Formula  Space group  Theory  Shear modulus [GPa]  E-modulus [GPa]
sodium praseodymium telluride NaPrTe2  R-3m, rhombohedral  r2SCAN+rVV10  20  49
InGeTe2  R-3m  r2SCAN+rVV10  23  60
SbAs3O6  P4332, cubic  r2SCAN+rVV10  13  31
lithium strontium iridium oxide LiSr2IrO6  I4/m, tetragonal  r²SCAN  37  98
Cs2GeCl4  Fmm2  r2SCAN+rVV10  7  19
copper rhenium oxide CuReO4  P2/c, monoclinic  r2SCAN+U+rVV10  33  90
intermetallic PdAl3  Cmcm, orthorhombic  PBEsol  34  92
intermetallic Ti6TaZn3Ga18  R-3, rhombohedral  r²SCAN  50  130